monoclinic AuSbO₂ (Cc, no. 9)
functional: r2SCAN+rVV10
average volume per atom: 14.1 A^3/atom

trigonal CoTiW₂S₆ (P3m1, no. 156)
functional: r2SCAN+rVV10
average volume per atom: 16.5 A^3/atom

monoclinic BiTa₂S₇ (P2₁/m, no. 11)
functional: r2SCAN+rVV10
average volume per atom: 22.2 A^3/atom

tetragonal BaIr₂Al₂ (I4/mmm, no. 139)
functional: r²SCAN
average volume per atom: 19.9 A^3/atom